Calculations on tungsten trisulfide (P2$_{1}$/c) with PBEsol yield a D$_{calc}$ of 4.831 g/cc, a mean nearest-neighbor separation of 2.196 Å, a cell parameter a of 5.793 Å, a b of 5.792 Å, a unit cell dimension c of 11.47 Å and an angle β between the conventional lattice vectors a and c of 90.08 °. With PBE, we obtain for CsCl-type RuSc ([001] axis strained uniaxially by -3.6%) a lowest zone-center optical phonon frequency (negative if imaginary) of 211.9 1/cm. With PBE, we obtain for In2GaAlO6 (P-6m2) (+1% biaxial strain in the (0001) plane, other dimensions held) a mean nearest-neighbor separation of 1.996 Å, a d$_{min}$(Al–first shell) of 1.892 Å and a maximum first-shell Al–neighbour separation r$_{max}$ of 1.941 Å. Calculations on CsCl-type ZnLa (Pm$\bar{3}$m) (biaxially strained by -3% in the (111) plane) with PBEsol yield a N(E) within ~0.2 eV of E$_{F}$ of 0.986 states/eV per atom, an average v$_{F}$ of 4.545 10⁵ m/s, a strain energy per atom of 18.18 meV/atom and a half-trace of the in-plane stress tensor (compression negative) of -3.826 GPa. With SevenNet-0 (machine-learned potential), we obtain for strontium nitride iodide (R$\bar{3}$m) (remark: without LO-TO splitting) a maximum zone-center phonon frequency (no LO-TO splitting) of 328 1/cm. Calculations on hafnium germanate (P$\bar{4}$2$_{1}$m) with AM05 yield a ΔE$_{f}$ of -2.55 eV per atom. Calculations on an ultrathin sheet of AuHO$_{2}$ with PBE yield a computed smallest valence-to-conduction band gap at the same k-point of 1.781 eV. With PET-OMAD-S (machine-learned potential), we obtain for niobium dioxide (C2/m) ([001] axis strained uniaxially by -3%) (remark: doubtful: it relaxed to a cell whose proportions differ from the given one's by over 8%) a strain energy per atom of -1.003 meV/atom and an applied uniaxial stress (σ > 0 for tension) of -4.375 GPa.